Calculated properties

| Formula | Case | Method | Remark | Result |
|---|---|---|---|---|
| Pt(111) (clean surface) | reaction C6H15O3Si* + H2 → Si(nPr)(OMe)3 + H* at a full inhibitor layer of trimethoxy(propyl)silane (bound by Si(nPr)(OMe)3 → SiC6H15O3* + ½ H2; 1.8 per nm²), slab cell with a surface area of 1.67 nm² | rev-vdW-DF2//r2SCAN+rVV10 | r2SCAN+rVV10 missed its lab check on layers' densities and losses | reaction energy to the adsorbed products, relative to the separated reactants -0.76 eV; net reaction energy with reactants and products at infinite separation 0.29 eV; gaseous product desorption energy 1.05 eV |
| Ru(0001) (clean surface) | reaction [C4H11O3Si]H* + Hf(NMe2)4 → [C4H11O3Si]Hf(NMe2)3* + HNMe2 (Hf(NMe2)4 = tetrakis(dimethylamido)hafnium) at a full inhibitor layer of butyltrihydroxysilane (bound by Si(nBu)(OH)3 → SiC4H11O3* + ½ H2; 5.1 per nm²), slab cell with a surface area of 1.57 nm² | r2SCAN+rVV10 | not checked against measurements; an unconfirmed saddle | apparent activation energy relative to the separated reactants 0.94 eV; barrier height measured from the adsorbed state 1.62 eV |
| α-cristobalite SiO2(101) with 4.9 NH2 per nm² | bis(cyclopentadienyl)ruthenium adsorbed, 1.63 nm² cell, gas at 10 Pa | transition-state theory on rev-vdW-DF2//r2SCAN+rVV10 | not checked against measurements; the slab has a lower form; the surface is metastable, as it has a lower form | base-10 logarithm of the equilibrium fractional coverage of the intact adsorbate at 250 °C, without reactions -6.8 |
| clean TiN(100) surface | WOCl4 adsorbed on a full inhibitor layer of aniline (bound by aniline → C6H6N* + ½ H2; 4.5 per nm²), less one molecule per cell,, 1.78 nm² supercell, gas pressure 10 Pa | transition-state theory on optB88-vdW//r2SCAN+rVV10 | not checked against measurements; with estimated vibrations | base-10 logarithm of the equilibrium fractional coverage of the intact adsorbate at 400 °C, without reactions 0.0 |
| (-111) facet of monoclinic HfO2 bearing 2.3 terminal and 6.9 bridging chlorine atoms per square nanometer | Mo(CO)6 adsorbed, 1.31 nm² supercell, gas pressure 10 Pa | transition-state theory on rev-vdW-DF2//r2SCAN+rVV10 | not checked against measurements; includes the strain of a crowded layer | base-10 logarithm of the equilibrium fractional coverage of the intact adsorbate at 250 °C, without reactions -9.9 |
| Cu(111) (clean surface) | tetrakis(dimethylamido)hafnium adsorbed on a full inhibitor layer of isopropanol (bound by iPrOH → C3H7O* + ½ H2; 3.4 per nm²), slab cell with a surface area of 1.48 nm² | transition-state theory on r2SCAN+rVV10 | not checked against measurements; with estimated vibrations | base-10 logarithm of the rate constant for desorption of the intact molecule in s⁻¹ at 150 °C 12.7 |
| amorphous TiO2 with 4.1 OH per nm² | reaction O-H* + HfCl4 → O-HfCl3* + HCl at a full inhibitor layer of trimethoxy(propyl)silane (bound by Si(nPr)(OMe)3 + H* → SiC5H13O2* + CH4O; 2.0 per nm²), 1.46 nm² cell, gas at 10 Pa | transition-state theory on rev-vdW-DF2//r2SCAN+rVV10 | not checked against measurements; from a constrained structure, not a true saddle; one patch of a glass that a learned potential made; the rate leaves out the wait in a deeper state, so may be far too fast; the top may be a constrained point on the way into the layer; with estimated vibrations | lg of the reactive collision probability at the surface at 250 °C -1.9 |
| W(110) (clean surface) | HfCl4 adsorbed on a full inhibitor layer of phenylphosphonic acid (bound by PhPO3H2 → PC6H6O3* + ½ H2; 2.0 per nm²), less one molecule per cell,, slab cell with a surface area of 1.48 nm² | rev-vdW-DF2//r2SCAN+rVV10 | not checked against measurements | non-dissociative adsorption energy (negative if bound) -2.73 eV |
| rutile SnO2(110) bearing 4.7 on-top (terminal) OH and 4.7 bridging OH per square nanometre | (cyclopentadienyl)tris(dimethylamido)hafnium adsorbed, slab cell with a surface area of 1.29 nm² | r2SCAN+rVV10 | an electron probably moves on adsorption; sensitive to the slab's thickness | adsorption-induced change in cell dipole moment, positive with the positive end outward 0.38 e Å; ZPVE contribution to the adsorption energy 0.03 eV; harmonic-limit adsorption entropy at 250 °C, 1 bar -214 J/(mol K) |
| Si(100)-(2×1), with one H on each dimer atom, carrying the product of Si-H* + MoO2Cl2 → Si-MoO2Cl* + HCl (with one of its O inserted into a bond of the surface) | reaction MoOCl(μ-O)* + H2 → MoHO(μ-O)* + HCl, 1.18 nm² cell | r2SCAN+rVV10 | the precursor's own reaction is doubtful | H–Cl separation at the saddle point for the bond that forms 1.31 Å; Mo–H separation at the saddle point for the bond that forms 1.76 Å; transition-state distance of the cleaved H-H bond 1.87 Å; lower bound on the saddle-point imaginary frequency 706 1/cm |
| β-Si3N4(0001) with 6.0 OH and 6.0 NH per nm², carrying the product of O-H* + Ru(PhEt)(Et-chd) → O-Ru(PhEt)(Et-chd·H)* | reaction Ru(PhEt)(Et-chd·H)* + H2 → RuH(PhEt)(Et-chd·H)* + H* (with that H on an atom that held the fragment), 1.50 nm² cell, gas at 10 Pa | transition-state theory on HSE06-D3(BJ)//r2SCAN+rVV10 | not checked against measurements; a by-product's leaving isn't counted; a lower path may exist; a product has no bond to the surface, and might desorb; other bonds change too; the product can fall back, so it assumes a further step that takes 1 s; the slab has a lower form; with estimated vibrations | log₁₀ of the net reaction rate per surface site (s⁻¹) at 150 °C, side reactions ignored -6.8; log₁₀ of the net reaction rate per surface site (s⁻¹) at 250 °C, side reactions ignored -4.9; log₁₀ of the net reaction rate per surface site (s⁻¹) at 350 °C, side reactions ignored -4.0; log₁₀ of the net reaction rate per surface site (s⁻¹) at 450 °C, side reactions ignored -4.8 |
| a-WO3:OH (4.1 nm⁻², W native-oxide model) after MoCl5 chemisorption, O-H* + MoCl5 → O-MoCl4* + HCl | reaction MoCl4* + H2 → MoHCl3* + HCl, slab cell with a surface area of 1.46 nm² | r2SCAN+rVV10 | one patch of a glass that a learned potential made; the precursor's own reaction is doubtful | H–Cl separation at the saddle point for the bond that forms 1.33 Å; Mo–H separation at the saddle point for the bond that forms 1.71 Å; transition-state distance of the cleaved H-H bond 1.47 Å; Mo–Cl separation at the saddle point for the bond that breaks 2.75 Å; lower bound on the saddle-point imaginary frequency 451 1/cm; zero-point energy correction to the transition-state energy relative to the separated reactants 0.10 eV |
| AlN(0001), with NH2 on three in four of the top Al atoms and NH3 on the rest, carrying the product of RuCpEt(CO)2 → Ru(C5H5)Et(CO)* + CO | reaction Ru(C5H5)Et(CO)* + H2 → Ru(C5H5)Et(CO)(H2) (which leaves the surface, with the co-reactant's H-H bond parted), 1.00 nm² supercell, gas pressure 10 Pa | transition-state theory on optB88-vdW//r2SCAN+rVV10 | not checked against measurements; the polar slab has an unscreened field; the precursor's own reaction is doubtful | log₁₀ of the net reaction rate per surface site (s⁻¹) at 150 °C, side reactions ignored -2.2; log₁₀ of the net reaction rate per surface site (s⁻¹) at 250 °C, side reactions ignored -0.8; log₁₀ of the net reaction rate per surface site (s⁻¹) at 350 °C, side reactions ignored 0.2; log₁₀ of the net reaction rate per surface site (s⁻¹) at 450 °C, side reactions ignored 0.9 |
| Mo(110) (clean surface) | Si(NCO)4 adsorbed on a full inhibitor layer of aniline (bound by aniline → C6H6N* + ½ H2; 2.6 per nm²), less one molecule per cell,, slab cell with a surface area of 1.54 nm² | r2SCAN+rVV10 | - | nearest-neighbor distance from the molecule's N to surface Mo 2.26 Å; nearest-neighbor distance from the molecule's C to surface Mo 2.10 Å; precursor Si height above the top non-hydrogen atom of the undisturbed layer 1.1 Å; Q_Bader(adsorbate) -1.46 e |
| Co(0001) (clean surface) | tricarbonyl(trimethylenemethane)ruthenium adsorbed on a full inhibitor layer of butanal (bound by butanal → C4H7O* + ½ H2; 6.1 per nm²), 1.47 nm² supercell, gas pressure 10 Pa | transition-state theory on rev-vdW-DF2//r2SCAN+rVV10 | not checked against measurements; with estimated vibrations | base-10 logarithm of the equilibrium fractional coverage of the intact adsorbate at 250 °C, without reactions -11.4 |
| bare amorphous Al2O3 | reaction Ru(PhEt)(Et-chd) → Ru(PhEt)* + Et-chd (Ru(PhEt)(Et-chd) = (1-ethyl-1,4-cyclohexadiene)(ethylbenzene)ruthenium), 1.11 nm² cell, gas at 10 Pa | transition-state theory on rev-vdW-DF2//r2SCAN+rVV10 | this method missed its lab check on sticking probabilities; a higher saddle may lie on the way; a lower path may exist; crowded by its periodic images; includes a rearrangement of the surface; one patch of a glass that a learned potential made; the saddle may be that of another motion | log₁₀ of the net reaction rate per surface site (s⁻¹) at 150 °C, side reactions ignored -7.9; log₁₀ of the net reaction rate per surface site (s⁻¹) at 250 °C, side reactions ignored -3.6; log₁₀ of the net reaction rate per surface site (s⁻¹) at 350 °C, side reactions ignored -2.4; log₁₀ of the net reaction rate per surface site (s⁻¹) at 450 °C, side reactions ignored -2.0 |
| disordered RuO2 layer on Ru(0001), with 3.8 OH per nm² (a model of ruthenium's native oxide) | bis(ethylcyclopentadienyl)ruthenium adsorbed on a full inhibitor layer of acetic acid (bound by AcOH + OH* → C2H3O2* + H2O; 3.8 per nm²), 1.57 nm² cell | transition-state theory on rev-vdW-DF2//r2SCAN+rVV10 | not checked against measurements; its electronic state is in doubt; one patch of a glass that a learned potential made; with estimated vibrations | Arrhenius E_des for intact molecular desorption at 250 °C 0.81 eV; base-10 logarithm of the rate constant for desorption of the intact molecule in s⁻¹ at 150 °C 8.5; base-10 logarithm of the rate constant for desorption of the intact molecule in s⁻¹ at 250 °C 10.4; base-10 logarithm of the rate constant for desorption of the intact molecule in s⁻¹ at 350 °C 11.6 |
| bare cubic TaN(100), distorted versus amorphous SiO2 with 4.1 OH per nm² | initial uptake of (2,4-dimethylpentadienyl)(ethylcyclopentadienyl)ruthenium with no inhibitor, at 10 Pa precursor | transition-state theory on optB88-vdW//r2SCAN+rVV10 (no better than guessing on published processes) | r2SCAN+rVV10 missed its lab check on sticking probabilities; first steps on ideal surfaces, not a film's selectivity; one patch of a glass that a learned potential made; the slab has a lower form; this approach missed its lab check on selectivity; uptake on SiO2 is rough; uptake on TaN(100) may be too high | lg of the uptake rate on TaN(100) relative to that on SiO2, at 250 °C 4.3; lg of the uptake rate on TaN(100) relative to that on SiO2, at 350 °C 3.4 |
| native oxide of molybdenum, modeled as amorphous MoO3 with 4.1 OH per nm² | reaction C2H5O* + H2 → EtOH + H* at a full inhibitor layer of ethanol (bound by EtOH + OH* → C2H5O* + H2O; 3.4 per nm²), 1.46 nm² supercell, gas pressure 10 Pa | transition-state theory on HSE06-D3(BJ)//r2SCAN+rVV10 | r2SCAN+rVV10 missed its lab check on layers' densities and losses; one patch of a glass that a learned potential made | k_B T² d ln k/dT for the reaction from the adsorbed state at 250 °C 1.65 eV; decadic logarithm of the rate coefficient in s⁻¹ for reaction out of the adsorbed state at 250 °C -4.9; log10 of the reverse rate constant in s⁻¹ at 250 °C 12.6; lg of the reactive collision probability at the surface at 250 °C -18.3 |